{"compound": "rock salt PbSe", "space_group": "Fm-3m", "system": "neutral Oᵢ center, 32-atom simulation cell, Pb-rich chemical potentials", "method": "r2SCAN", "remark": "doubtful: it includes the strain energy of another functional's geometry", "formation energy E_f [eV]": -0.39}
{"compound": "monoclinic ordered Hg₀.₅Zn₀.₅S", "space_group": "Cm", "system": "neutral V_Zn center, +0.5% biaxial strain in the (10-10) plane of the ordered structure, 32-atom supercell, referenced to the pure elements", "method": "PBE", "remark": "doubtful: it includes the strain energy of another functional's geometry", "formation energy E_f [eV]": 3.21}
{"compound": "orthorhombic CoNi₂Si₆", "space_group": "Immm", "system": "neutral Niᵢ center, 36-atom cell, chemical potentials of the pure elements", "method": "PET-OMat-S (machine-learned potential)", "formation energy E_f [eV]": 0.36}
{"compound": "tetragonal ordered Mg₀.₆Zn₀.₄O", "space_group": "I4/mmm", "system": "neutral V_Zn center, 50-atom cell, chemical potentials of the pure elements", "method": "WC", "remark": "doubtful: it includes the strain energy of another functional's geometry", "formation energy E_f [eV]": 5.01}
{"compound": "rhombohedral ordered Hf₀.₈Zr₀.₂C", "space_group": "R-3m", "system": "neutral V_C center (site 3 of 3), 30-atom cell, chemical potentials of the pure elements", "method": "PET-MAD-S 1.6 (machine-learned potential)", "formation energy E_f [eV]": 1.30}
{"compound": "rhombohedral Al₃AsB₂P₄", "space_group": "R3m", "system": "neutral V_P center (site 3 of 4), 40-atom cell, chemical potentials of the pure elements", "method": "SevenNet-0 (machine-learned potential)", "formation energy E_f [eV]": 1.99}
{"compound": "α-AuTi", "system": "neutral V_Au center, 32-atom simulation cell, Au-rich chemical potentials", "method": "PBE", "formation energy E_f [eV]": 1.87}
{"compound": "rhombohedral ordered Ge₁.₅Si₁.₅N₄", "space_group": "R3", "system": "neutral V_Ge center, 28-atom cell, chemical potentials of the pure elements", "method": "PBEsol", "formation energy E_f [eV]": 8.52}
{"compound": "tetragonal Ba₂NbO₆Zr", "space_group": "P4/mmm", "system": "neutral V_O center (next to 1 Nb and 1 Zr), 30-atom cell, chemical potentials of the pure elements", "method": "PW91", "remark": "doubtful: it includes the strain energy of another functional's geometry", "formation energy E_f [eV]": 6.50}
{"compound": "hexagonal MoNbS₄", "space_group": "P-6m2", "system": "neutral V_Mo center, 24-atom supercell at -1.2% equibiaxial strain parallel to (0001), pure elements as reservoirs", "method": "r2SCAN+D3(BJ)", "formation energy E_f [eV]": 7.23}
{"compound": "Sn2SeS3", "system": "neutral S-on-Sn antisite (next to 4 S and 2 Se) in a sheet, 36-atom cell, from the pure elements", "method": "LDA", "remark": "doubtful: it includes the strain energy of another functional's geometry", "formation energy E_f [eV]": 2.06}
{"compound": "rhombohedral MoS₂Se₂Ta", "space_group": "R3m", "system": "neutral Ta_Mo center, 24-atom cell, chemical potentials of the pure elements", "method": "r2SCAN+D3(BJ)", "formation energy E_f [eV]": -0.69}